DFT results

| Crystal | Symmetry | System | Method | E_surf [J/m2] |
|---|---|---|---|---|
| Ga3VO7 | R3m | (13-41) surface | r²SCAN | 1.04 |
| La₃Th₉Sb₁₃Te₃ | R3 | (101̄0)-oriented surface | r2SCAN+rVV10 | 1.05 |